Relaxed structures from a DFT study of these cases:
- a Si dangling bond (backed by three O) with added H near the interface of SiO2 on Si(110) (model 2)
- a Si dangling bond (backed by three O) near the interface of SiO2 on Si(110) (model 2)

They can include metastable forms and reference structures, such as a clean host or a free molecule. Learned potentials proposed many of the starting structures, and made any amorphous part.

A periodic cell (H5O73Si153, net moment 1 μB), relaxed in HSE06:
231
Lattice="10.8886 0 0 0 11.5491 0 0.126 0.4346 30.8014" pbc="T T T"
O 0.72 4.473 0.534
O 9.396 5.931 0.487
Si 4.144 6.391 0.461
O 9.527 10.401 0.519
O 5.796 0.26 0.845
O 5.594 7.043 0.793
H 0.564 7.711 0.846
O 7.461 8.911 1.185
Si 1.324 0.113 1.702
Si 2.692 2.073 1.661
Si 8.161 2.271 1.748
Si 8.439 10.107 1.713
Si 6.78 4.106 1.784
Si 8.358 5.873 1.785
Si 6.767 7.566 1.794
Si 1.489 4.088 1.923
Si 2.615 9.71 1.94
Si 6.944 0.322 2.013
Si 1.317 7.8 2.13
Si 2.785 5.987 2.254
Si 4.101 2.091 3.635
Si 0.031 0.175 3.688
Si 9.566 2.122 3.678
Si 4.163 9.786 3.73
Si 5.505 0.192 3.846
Si 0.07 4.009 3.803
Si 5.47 4.03 3.753
Si 9.543 5.882 3.812
Si 5.563 7.878 3.823
Si 9.555 9.793 3.773
Si 10.82 7.831 3.939
Si 4.203 5.977 4.038
Si 1.406 0.177 5.619
Si 2.785 2.089 5.623
Si 8.22 2.096 5.643
Si 1.425 4.005 5.725
Si 6.822 3.983 5.688
Si 8.166 5.911 5.705
Si 6.879 7.887 5.74
Si 2.78 9.797 5.657
Si 8.2 9.828 5.7
Si 6.836 0.192 5.763
Si 2.756 5.944 5.846
Si 1.406 7.873 5.757
Si 0.061 0.176 7.569
Si 4.108 2.086 7.595
Si 9.576 2.09 7.577
Si 0.047 4.011 7.633
Si 5.473 4.001 7.627
Si 9.569 5.932 7.602
Si 0.032 7.873 7.645
Si 5.484 7.874 7.635
Si 4.117 9.797 7.607
Si 9.578 9.81 7.609
Si 5.475 0.175 7.663
Si 4.135 5.94 7.72
Si 1.397 0.171 9.509
Si 2.755 2.095 9.533
Si 8.213 2.091 9.507
Si 6.847 4.007 9.544
Si 8.207 5.933 9.523
Si 6.855 7.868 9.54
Si 2.755 9.794 9.531
Si 8.211 9.798 9.532
Si 6.849 0.17 9.562
Si 1.397 4.017 9.568
Si 2.757 5.94 9.613
Si 1.397 7.865 9.552
Si 10.918 0.172 11.426
Si 9.564 2.102 11.432
Si 9.56 5.934 11.449
Si 5.479 7.863 11.449
Si 5.479 0.171 11.469
Si 4.124 2.094 11.463
Si 5.49 4.014 11.483
Si 10.934 4.013 11.498
Si 4.128 5.931 11.517
Si 10.921 7.859 11.452
Si 4.124 9.791 11.451
Si 9.565 9.789 11.456
Si 8.195 2.117 13.343
Si 1.42 7.837 13.34
Si 1.409 11.715 13.327
Si 6.848 0.189 13.374
Si 2.788 2.074 13.409
Si 1.414 3.992 13.437
Si 6.823 4.03 13.433
Si 2.775 5.915 13.443
Si 8.193 5.949 13.363
Si 6.812 7.869 13.374
Si 2.752 9.786 13.366
Si 8.174 9.795 13.361
Si 9.55 2.093 15.249
Si 10.946 7.869 15.224
Si 9.582 9.772 15.235
Si 10.921 11.716 15.219
Si 9.581 5.913 15.256
Si 5.413 7.881 15.275
Si 4.104 9.856 15.294
Si 5.536 11.691 15.316
Si 4.136 2.074 15.366
Si 5.468 4.006 15.399
Si 10.934 3.996 15.364
Si 4.072 5.93 15.42
Si 8.144 5.821 17.108
Si 6.838 7.774 17.119
Si 1.469 8.073 17.083
Si 1.302 0.337 17.185
Si 8.184 1.977 17.159
Si 8.375 9.579 17.237
Si 6.959 11.551 17.209
Si 2.738 2.178 17.285
Si 2.636 6.028 17.332
Si 2.811 9.979 17.265
Si 6.763 3.902 17.387
Si 1.303 4.069 17.392
O 0.113 0.602 18.32
O 9.51 9.29 18.434
Si 9.825 1.646 18.797
Si 10.898 8.474 18.812
Si 5.501 7.758 19.041
Si 9.399 5.797 19.056
Si 4.321 9.804 19.138
Si 5.601 11.792 19.097
O 10.593 6.928 19.195
Si 3.998 1.952 19.277
Si 10.662 3.781 19.257
Si 3.959 5.981 19.276
Si 5.293 4.013 19.37
O 0.853 9.205 20.003
O 9.2 0.977 20.161
O 6.617 7.579 20.235
O 6.588 0.598 20.376
H 3.525 9.77 20.389
Si 7.959 6.748 20.621
O 7.774 2.988 20.913
O 1.533 11.616 20.877
Si 7.869 1.374 20.988
Si 2.638 1.241 21.175
O 8.946 7.897 21.204
Si 6.697 4.131 21.315
Si 0.985 10.152 21.317
Si 0.696 3.729 21.421
O 1.439 5.162 21.402
Si 2.869 5.901 21.41
O 1.783 2.542 21.606
O 7.452 5.548 21.598
O 10.375 10.093 21.939
O 2.574 7.271 22.188
Si 9.111 9.126 22.229
O 3.854 4.993 22.312
O 7.751 9.999 22.275
O 3.594 0.764 22.396
O 2.061 9.698 22.451
O 7.919 1.017 22.55
O 10.597 3.657 22.738
O 6.034 3.792 22.773
Si 2.811 8.493 23.203
Si 7.361 11.228 23.259
O 4.436 8.565 23.425
Si 4.937 4.754 23.479
O 5.771 11.266 23.494
O 9.3 8.4 23.638
Si 4.414 0.563 23.783
O 5.556 6.176 23.921
H 4.792 1.85 24.34
Si 10.946 3.451 24.312
O 1.671 3.547 24.418
H 0.607 10.874 24.445
Si 5.345 7.685 24.46
O 8.181 11.107 24.632
O 4.248 4.022 24.749
O 2.2 8.324 24.71
O 6.804 8.335 24.678
O 10.525 1.987 24.868
Si 8.397 8.053 24.915
O 3.497 11.326 24.898
O 2.533 5.88 25.182
O 8.621 6.504 25.225
Si 2.759 4.304 25.325
O 10.263 4.527 25.316
Si 2.833 7.318 25.826
O 4.451 7.596 25.842
O 9.026 9.025 26.048
Si 8.662 10.595 26.08
Si 9.652 5.739 26.187
Si 10.236 1.591 26.417
Si 3.346 11.436 26.512
O 9.889 11.552 26.552
O 10.84 6.717 26.652
O 3.145 1.424 26.939
O 8.921 2.401 26.858
O 2.523 3.901 26.867
O 2.039 10.626 27.05
O 6.457 1.469 27.103
O 7.392 10.591 27.05
O 6.778 3.944 27.24
O 4.755 10.951 27.17
O 0.62 2.049 27.328
O 6.594 6.674 27.327
H 5.656 6.868 27.27
O 2.298 7.337 27.351
O 8.842 5.399 27.549
Si 2.157 2.505 27.602
Si 7.52 2.561 27.628
Si 6.213 11.504 27.596
Si 7.258 5.339 27.904
Si 0.758 7.28 27.925
O 0.454 8.827 28.27
Si 1.345 10.163 28.455
O 7.904 2.483 29.218
O 2.501 2.724 29.174
O 0.395 6.364 29.218
O 0.397 11.206 29.239
O 6.455 11.546 29.18
O 2.588 10.004 29.434
O 6.956 5.155 29.492
O 4.025 0.814 29.948
O 9.773 4.199 29.854
O 5.116 3.143 29.983
O 10.233 1.676 30.247
Si 3.69 2.379 30.245
Si 9.086 2.801 30.302
O 3.466 7.877 30.348
Si 5.365 11.541 30.336
O 4.513 5.514 30.366
Si 10.57 5.494 30.397
Si 5.809 4.541 30.469
O 4.989 9.995 30.519
Si 3.471 9.468 30.64
Si 10.815 11.787 30.677

A periodic cell (H5O73Si153, charge -1), relaxed in HSE06:
231
Lattice="10.8886 0 0 0 11.5491 0 0.126 0.4346 30.8014" pbc="T T T"
O 0.752 4.502 0.541
O 9.388 5.899 0.513
Si 4.159 6.342 0.475
O 9.549 10.362 0.513
O 5.603 7.008 0.805
O 5.797 0.197 0.852
H 0.577 7.675 0.865
O 7.48 8.873 1.188
Si 1.337 0.071 1.719
Si 2.689 2.04 1.664
Si 8.458 10.074 1.707
Si 8.167 2.235 1.771
Si 6.784 4.067 1.839
Si 8.355 5.84 1.81
Si 6.773 7.537 1.805
Si 1.497 4.067 1.928
Si 2.63 9.671 1.947
Si 6.95 0.282 2.012
Si 1.33 7.765 2.149
Si 2.803 5.955 2.275
Si 4.101 2.068 3.642
Si 0.039 0.15 3.701
Si 9.572 2.096 3.694
Si 4.168 9.765 3.742
Si 5.511 0.171 3.85
Si 0.074 3.987 3.807
Si 5.47 4.005 3.792
Si 9.548 5.862 3.829
Si 5.572 7.863 3.834
Si 9.561 9.772 3.778
Si 10.828 7.81 3.953
Si 4.215 5.96 4.06
Si 1.409 0.166 5.634
Si 2.788 2.076 5.632
Si 8.227 2.083 5.658
Si 1.429 3.994 5.729
Si 6.828 3.97 5.716
Si 8.17 5.901 5.719
Si 2.784 9.787 5.668
Si 8.206 9.819 5.705
Si 6.838 0.182 5.769
Si 1.409 7.865 5.774
Si 6.884 7.878 5.751
Si 2.758 5.936 5.86
Si 0.064 0.176 7.582
Si 4.109 2.087 7.605
Si 9.58 2.09 7.591
Si 0.051 4.012 7.638
Si 5.474 4.002 7.647
Si 9.573 5.933 7.613
Si 5.485 7.875 7.643
Si 4.118 9.798 7.619
Si 9.579 9.812 7.616
Si 5.477 0.175 7.67
Si 4.135 5.941 7.733
Si 0.034 7.875 7.662
Si 1.397 0.182 9.523
Si 2.755 2.107 9.542
Si 8.213 2.102 9.517
Si 8.209 5.945 9.53
Si 6.855 7.88 9.547
Si 2.755 9.806 9.543
Si 8.212 9.81 9.537
Si 6.849 0.181 9.569
Si 1.397 4.029 9.575
Si 6.848 4.02 9.56
Si 2.756 5.953 9.625
Si 1.396 7.878 9.572
Si 10.917 0.195 11.44
Si 9.56 2.123 11.442
Si 5.477 0.194 11.474
Si 4.124 2.118 11.471
Si 5.489 4.039 11.495
Si 10.931 4.035 11.503
Si 4.125 5.955 11.528
Si 9.559 5.958 11.454
Si 5.478 7.886 11.455
Si 10.92 7.884 11.475
Si 4.122 9.814 11.463
Si 9.562 9.812 11.462
Si 1.408 0.2 13.342
Si 6.84 0.221 13.381
Si 2.788 2.108 13.416
Si 8.187 2.148 13.35
Si 1.41 4.022 13.44
Si 6.82 4.067 13.444
Si 2.765 5.949 13.449
Si 8.194 5.984 13.364
Si 1.416 7.877 13.369
Si 6.808 7.903 13.379
Si 2.752 9.821 13.38
Si 8.17 9.831 13.364
Si 9.599 5.964 15.24
Si 9.579 9.823 15.235
Si 10.932 11.761 15.242
Si 9.544 2.128 15.25
Si 5.398 7.921 15.271
Si 10.948 7.927 15.262
Si 4.089 9.896 15.315
Si 5.519 11.735 15.318
Si 4.132 2.124 15.375
Si 10.928 4.029 15.364
Si 5.46 4.064 15.406
Si 4.046 5.981 15.429
Si 8.18 5.889 17.087
Si 6.836 7.812 17.098
Si 1.321 0.388 17.218
Si 8.166 2.031 17.152
Si 1.411 8.151 17.171
Si 8.336 9.64 17.215
Si 6.932 11.604 17.208
Si 2.76 2.231 17.311
Si 2.582 6.089 17.328
Si 2.8 10.017 17.295
Si 6.788 3.987 17.373
Si 1.298 4.105 17.388
O 0.107 0.684 18.306
O 9.439 9.368 18.416
Si 9.815 1.715 18.784
Si 10.837 8.639 18.924
Si 9.426 5.883 19.045
Si 5.46 7.788 18.988
Si 5.581 0.274 19.106
O 10.579 7.049 19.241
Si 4.3 9.83 19.16
Si 4.076 2.071 19.277
Si 10.661 3.848 19.256
Si 5.317 4.118 19.331
Si 3.905 6.039 19.252
O 0.661 9.529 20.049
O 9.182 1.016 20.12
O 6.499 7.481 20.219
O 6.595 0.559 20.381
H 3.544 9.658 20.416
Si 7.901 6.744 20.573
O 2.038 11.546 20.645
O 7.722 2.981 20.896
Si 7.86 1.371 20.973
O 8.834 7.967 21.033
Si 2.779 1.309 21.154
Si 6.687 4.161 21.289
Si 0.706 3.732 21.418
O 1.44 5.173 21.436
Si 2.815 6.009 21.405
Si 0.914 10.42 21.486
O 1.755 2.517 21.562
O 7.49 5.544 21.596
H 0.133 11.609 21.888
O 2.468 7.389 22.143
O 3.858 5.155 22.297
Si 9.179 8.868 22.321
O 10.64 9.425 22.331
O 3.708 1.029 22.474
O 7.959 1.002 22.525
O 2.175 9.907 22.501
O 7.97 9.954 22.472
O 10.578 3.666 22.722
O 5.983 3.824 22.728
Si 2.748 8.597 23.187
Si 7.418 11.228 23.276
Si 4.913 4.798 23.449
O 4.383 8.54 23.438
O 5.806 11.214 23.377
O 8.974 7.792 23.5
Si 4.53 0.592 23.79
O 5.575 6.177 23.967
Si 10.884 3.467 24.302
O 1.607 3.551 24.436
H 5.048 1.775 24.471
Si 5.272 7.682 24.481
O 4.194 4.031 24.683
O 2.153 8.342 24.707
O 8.064 11.302 24.746
O 6.694 8.363 24.809
O 10.484 1.996 24.854
Si 8.261 7.93 24.908
O 3.588 11.345 24.895
O 2.45 5.871 25.18
Si 2.724 4.302 25.301
O 10.166 4.543 25.302
O 8.384 6.456 25.507
O 9.086 9.053 25.744
Si 2.76 7.314 25.806
O 4.384 7.54 25.862
Si 8.693 10.585 26.032
Si 9.56 5.688 26.271
Si 10.283 1.547 26.397
Si 3.44 11.405 26.506
O 9.958 11.502 26.505
O 10.74 6.7 26.688
O 2.569 3.86 26.846
O 9.004 2.362 26.934
O 3.257 1.384 26.983
O 6.578 1.347 27.111
H 5.617 6.675 27.118
O 7.526 10.46 27.138
O 2.116 10.61 27.054
O 4.845 10.872 27.154
O 0.703 1.978 27.274
O 6.784 3.84 27.305
O 2.226 7.323 27.335
Si 2.224 2.46 27.58
O 6.458 6.561 27.57
Si 6.312 11.386 27.607
Si 7.58 2.477 27.666
O 8.828 5.294 27.668
Si 0.699 7.285 27.921
Si 7.234 5.236 27.995
O 0.421 8.849 28.234
Si 1.364 10.151 28.431
O 2.531 2.692 29.164
O 0.359 6.386 29.237
O 0.437 11.209 29.232
O 6.482 11.466 29.202
O 7.945 2.399 29.262
O 2.571 9.929 29.445
O 7.009 5.019 29.595
O 9.812 4.159 29.901
O 4.031 0.755 29.953
O 5.132 3.071 30.039
O 10.278 1.656 30.304
Si 3.694 2.321 30.251
Si 9.115 2.765 30.337
Si 5.373 11.48 30.336
O 4.533 5.452 30.403
Si 10.574 5.485 30.413
O 3.468 7.817 30.363
Si 5.816 4.466 30.538
O 4.985 9.937 30.52
Si 3.469 9.409 30.642
Si 10.846 11.749 30.683
